- the aqueous cleavage of the B-O bond of BF2-OSi(OH)3 (a cluster model of borosilicate glass) by OH⁻ with N(CH3)4⁺, 3 further explicit waters, etchant at 1 mol/L, its parts already together, an alternative to the lowest path found, associative path: PBE0-D3(BJ)/SMD//B3LYP-D4 (remark: this method missed its lab check; rough, as a constrained structure stands in for a saddle) Gibbs energy barrier at 25 °C (largest rise from the reactants or any minimum reached first) 103.3 kJ/mol
- scission by HF(aq) with HCl(aq) of the Si–N bond in the Si(NHSiH<sub>3</sub>)F<sub>2</sub>-NHSiH<sub>3</sub> cluster model of SiN_x, 3 additional explicit water molecules, 1 M preassociated etchant, associative pathway: ωB97M-V/SMD//B3LYP-D4 (remark: this method missed its lab check; ωB97M-V's Si-N barriers are far below those from measured etch rates) Gibbs energy barrier at 25 °C (largest rise from the reactants or any minimum reached first) 57.1 kJ/mol, log10 of the Eyring rate per bond in s⁻¹ (25 °C, 1 mol/L of preassociated etchant) 2.8
- reaction in water in which H<sub>2</sub>O<sub>2</sub> oxidizes the Si–C bond of Si(OH)<sub>2</sub>F-CH<sub>3</sub> (a molecular model of an organosilicate low-k material), 3 additional explicit water molecules, 1 M etchant, stepwise oxidation, alternative to the lowest pathway found: PBE0-D3(BJ)/SMD//B3LYP-D4 (remark: this method missed its lab check) Gibbs energy barrier at 25 °C (largest rise from the reactants or any minimum reached first) 145.5 kJ/mol
- Si–N bond cleavage in SiF<sub>3</sub>-NHCH<sub>3</sub> (a cluster model of SiCN) by H<sub>3</sub>PO<sub>4</sub> in aqueous solution, 3 additional explicit H₂O, etchant at 1 mol L⁻¹, associative reaction path: r2SCAN-D4/SMD//B3LYP-D4 (remark: this method missed its lab check; ωB97M-V's Si-N barriers are far below those from measured etch rates) Gibbs energy barrier at 25 °C (largest rise from the reactants or any minimum reached first) 64.0 kJ/mol, log10 of the Eyring rate per bond in s⁻¹ (25 °C, 1 mol/L of etchant) 1.6
- reaction of the SiO<sub>2</sub> model cluster Si(OSiH<sub>3</sub>)(OH)F-OSiH<sub>3</sub> with two molecules of HF in water that breaks the Si–O bond, with 3 extra waters treated explicitly, 1 mol L⁻¹ preassembled etchant, via an associative path other than the lowest path identified: ωB97M-V/C-PCM//B3LYP-D4 (remark: this method missed its lab check) Gibbs energy barrier at 25 °C (largest rise from the reactants or any minimum reached first) 61.8 kJ/mol
- H<sub>2</sub>F<sub>3</sub>⁻-mediated cleavage of the Si-O bond of Si(OH)F<sub>2</sub>-OH in water, 3 additional explicit H₂O, etchant at 1 mol L⁻¹, associative reaction path: r2SCAN-D4/SMD//B3LYP-D4 (remark: this method missed its lab check) Gibbs energy barrier at 25 °C (largest rise from the reactants or any minimum reached first) 31.0 kJ/mol, log10 of the Eyring rate per bond in s⁻¹ (25 °C, 1 mol/L of etchant) 7.4
- OH⁻-induced Si–Si cleavage of Si(SiH<sub>3</sub>)F<sub>2</sub>-SiH<sub>3</sub> in water (cluster model for Si), 2 additional explicit H₂O, etchant at 1 mol L⁻¹, associative reaction path: DLPNO-CCSD(T)/CBS//B3LYP-D4 plus ωB97M-V/SMD solvation (remark: this method missed its lab check) Gibbs energy barrier at 25 °C (largest rise from the reactants or any minimum reached first) 40.7 kJ/mol, log10 of the Eyring rate per bond in s⁻¹ (25 °C, 1 mol/L of etchant) 5.7
- Si–Ge bond cleavage in SiH<sub>2</sub>(GeH<sub>3</sub>)-GeH<sub>3</sub> (a cluster model of SiGe) by HF in aqueous solution, 1 extra explicit H2O, 1 M etchant, associative mechanism: r2SCAN-D4/SMD//B3LYP-D4 (remark: this method missed its lab check; ωB97M-V's barriers for Ge and SiGe are far above those from measured etch rates) Gibbs energy barrier at 25 °C (largest rise from the reactants or any minimum reached first) 133.3 kJ/mol, log10 of the Eyring rate per bond in s⁻¹ (25 °C, 1 mol/L of etchant) -10.6
- Mo–O bond cleavage in MoO<sub>2</sub>(OH)-OMoO<sub>2</sub>OH (a cluster model of MoO<sub>3</sub>) by H<sub>3</sub>PO<sub>4</sub> in aqueous solution, 4 additional explicit waters, etchant concentration 1 mol L⁻¹, via initial coordination of the entering ligand to the metal, not the lowest route located: r2SCAN-D4/SMD//B3LYP-D4 (remark: this method missed its lab check; the metal has fewer neighbors than in many solids, so may react far more easily than its film; the metal may hold too few waters; ωB97M-V's barriers on metals are below measured ones; forms with a further bridge, which can be much lower, were left out) Gibbs energy barrier at 25 °C (largest rise from the reactants or any minimum reached first) 37.7 kJ/mol
- rupture of the Hf-O bond in Hf(OH)<sub>3</sub>-OTi(OH)<sub>3</sub>, a doped or mixed HfO<sub>2</sub> cluster model, by HCl (aq), extra explicit H2O: 3, etchant: 1 M and pre-associated, path: alternative to the lowest found, first step: metal binds the incoming group: LC-ωPBE-D3(BJ)/SMD//B3LYP-D4 (remark: this method missed its lab check; the metal has fewer neighbors than in many solids, so may react far more easily than its film; the metal may hold too few waters; ωB97M-V's barriers on metals are below measured ones; forms with a further bridge, which can be much lower, were left out) Gibbs energy barrier at 25 °C (largest rise from the reactants or any minimum reached first) 72.2 kJ/mol
- the aqueous oxidation of the Si-Ge bond of SiH2(GeH3)-GeH3 (a cluster model of SiGe) by HOCl, 3 further explicit waters, etchant at 1 mol/L, an alternative to the lowest path found, multistep oxidation: r2SCAN-D4/SMD//B3LYP-D4 (remark: this method missed its lab check; only the oxidant's O transfer was searched, and its Cl transfer may be much faster; ωB97M-V's barriers for Ge and SiGe are far above those from measured etch rates) Gibbs energy barrier at 25 °C (largest rise from the reactants or any minimum reached first) 75.5 kJ/mol
- aqueous cleavage of the Si-C bond of SiF<sub>3</sub>-C<sub>6</sub>H<sub>5</sub> (a cluster model of a low-k film, as made or after a plasma) by water, 3 additional explicit water molecules, pure water, associative pathway, not the lowest one found: PBE0-D3(BJ)/SMD//B3LYP-D4 (remark: this method missed its lab check) Gibbs energy barrier at 25 °C (largest rise from the reactants or any minimum reached first) 116.3 kJ/mol
- Si–Si bond scission in SiH<sub>2</sub>F-SiH<sub>3</sub> (Si cluster model) by aqueous F⁻ in the presence of NH<sub>4</sub>⁺, with 3 extra waters treated explicitly, 1 mol L⁻¹ preassembled etchant, via an associative path other than the lowest path identified: LC-ωPBE-D3(BJ)/SMD//B3LYP-D4 (remark: this method missed its lab check; rough, as a constrained structure stands in for a saddle) Gibbs energy barrier at 25 °C (largest rise from the reactants or any minimum reached first) 82.0 kJ/mol
- Si-O acid hydrolysis step in wet etching of Sn silicate with aqueous H<sub>3</sub>O⁺ (cluster model SiF<sub>3</sub>-OSn(OH)<sub>3</sub>), 3 additional explicit H₂O, etchant at 1 mol L⁻¹, associative reaction path: ωB97M-V/C-PCM//B3LYP-D4 (remark: this method missed its lab check; a structure keeps a stray imaginary mode; the metal has fewer neighbors than in many solids, so may react far more easily than its film; the metal may hold too few waters; forms with a further bridge, which can be much lower, were left out) Gibbs energy barrier at 25 °C (largest rise from the reactants or any minimum reached first) 44.6 kJ/mol, log10 of the Eyring rate per bond in s⁻¹ (25 °C, 1 mol/L of etchant) 5.0
- breaking of the Ta-O bond in a cluster model of Ta<sub>2</sub>O<sub>5</sub>, TaO(OH)<sub>2</sub>-OTaO(OH)<sub>2</sub>, on reaction with OH⁻ in the aqueous phase, extra explicit H2O: 3, etchant: 1 mol/L, reaction type: hydrolysis: LC-ωPBE-D3(BJ)/SMD//B3LYP-D4 (remark: this method missed its lab check; the metal has fewer neighbors than in many solids, so may react far more easily than its film; the metal may hold too few waters; ωB97M-V's barriers on metals are below measured ones; forms with a further bridge, which can be much lower, were left out) Gibbs energy barrier at 25 °C (largest rise from the reactants or any minimum reached first) 52.8 kJ/mol, log10 of the Eyring rate per bond in s⁻¹ (25 °C, 1 mol/L of etchant) 3.5
- oxidation of the Ge-Ge bond in the GeH(GeH<sub>3</sub>)(OH)-GeH<sub>3</sub> cluster (a model for germanium) by H<sub>2</sub>O<sub>2</sub> in the presence of HF in aqueous medium, stepwise oxidation mechanism, with 3 additional explicit waters, etchant as a preformed complex at 1 M: ωB97M-V/SMD//B3LYP-D4 (remark: this method missed its lab check; ωB97M-V's barriers for Ge and SiGe are far above those from measured etch rates) Gibbs energy barrier at 25 °C (largest rise from the reactants or any minimum reached first) 134.8 kJ/mol, log10 of the Eyring rate per bond in s⁻¹ (25 °C, 1 mol/L of preassociated etchant) -10.8